DFT results

| formula | system | method | result |
|---|---|---|---|
| gaseous InMe2(OtBu) | - | PBE0-D3(BJ) | r(In-C) between the central atom and the ligand 2.139 Å; r(In-O) between the central atom and the ligand 2.007 Å; IAO net atomic charge on the central indium atom 1.09 e; Bader charge of the central In atom 1.39 e |
| intermediate of the gas-phase ligand exchange InCp + AlH3 → InH + AlH2Cp | singlet, with both the old and the new bonds | ωB97X-D3(BJ) | r_In–C (bond cleaved in the reaction) 2.89 Å; MBO(In–C) for the bond broken during the reaction 0.32; r_Al–H (bond cleaved in the reaction) 1.66 Å; MBO(Al–H) for the bond broken during the reaction 0.69; r(In–H) for the bond made in the reaction 2.16 Å; Mayer bond index of the In-H bond that the reaction creates 0.27 |